DFT results

Formula & Symmetry & Case & Method & Remark & Surface energy [J/m2] \\
\hline
(01$\bar{1}$5)-oriented rhombohedral Ba1 Mg1 Ni3 O8 surface & R$\bar{3}$m & spin polarization neglected & r2SCAN+U & may be polar & 1.2 \\